hexagonal La$_{2}$O$_{3}$, Be substituting for La by DD-RSH-CAM -> shortest Be–O bond length, q = +3 1.61 angstrom, displacement of Be from the lattice site in charge state +3 0.99 angstrom, shortest Be–O bond length, q = +2 1.61 angstrom, displacement of Be from the lattice site in charge state +2 1.00 angstrom, shortest Be–O bond length, q = +1 1.58 angstrom, displacement of Be from the lattice site in charge state +1 1.09 angstrom
tetragonal PbTiO$_{3}$ (space group P4mm), Be substituting for Ti by DD-RSH-CAM -> shortest Be–O bond length, q = 0 1.52 angstrom, displacement of Be from the lattice site in charge state 0 1.21 angstrom, shortest Be–O bond length, q = -2 1.52 angstrom, displacement of Be from the lattice site in charge state -2 0.88 angstrom